Task: estimate the rVV10 result for a nanosheet of Mn₂MgCl₆ (space group C2/m) (2-layer) (remark: not the ground state).
Answer: electron affinity 4.76 eV